Simulation summary

gaseous TaCl2I⁻, quartet, anion of: dichloroiodotantalum by B2GP-PLYP-D3(BJ)//ωB97X-D3(BJ) => relative electronic energy of the doublet state (quartet = 0) 0.21 eV
gaseous Fe(CO)⁻, quartet, anion of: carbonyliron by PBE0-D3(BJ)//ωB97X-D3(BJ) (remark: the doublet is spin-contaminated, so the true gap may differ much) => relative electronic energy of the doublet state (quartet = 0) 0.46 eV
gaseous ReO(NMe2)⁺, quartet, cation of: (dimethylamido)oxorhenium by PBE0-D3(BJ)//ωB97X-D3(BJ) (remark: the doublet is spin-contaminated, so the true gap may differ much) => relative electronic energy of the doublet state (quartet = 0) 0.43 eV
gaseous CoOCl⁺, quartet, cation of: chlorooxocobalt by ωB97M-V//ωB97X-D3(BJ) (remark: the doublet is spin-contaminated, so the true gap may differ much; a ground state's spin is unsure) => relative electronic energy of the doublet state (quartet = 0) 0.29 eV
gaseous MoCl3(NCMe), name: (acetonitrile)trichloromolybdenum by B2GP-PLYP-D3(BJ)//ωB97X-D3(BJ) => relative electronic energy of the doublet state (quartet = 0) 0.30 eV
gaseous MnMe(CO)2⁻, quartet, anion of: dicarbonyl(methyl)manganese by PBE0-D3(BJ)//ωB97X-D3(BJ) (remark: the doublet is spin-contaminated, so the true gap may differ much) => relative electronic energy of the doublet state (quartet = 0) 0.47 eV
gaseous WCp2⁺, quartet, cation of: bis(cyclopentadienyl)tungsten by B2GP-PLYP-D3(BJ)//ωB97X-D3(BJ) (remark: the doublet is spin-contaminated, so the true gap may differ much) => relative electronic energy of the doublet state (quartet = 0) 0.51 eV
gaseous RhOF⁻, quartet, anion of: fluorooxorhodium by B2GP-PLYP-D3(BJ)//ωB97X-D3(BJ) (remark: the doublet is spin-contaminated, so the true gap may differ much) => relative electronic energy of the doublet state (quartet = 0) 0.30 eV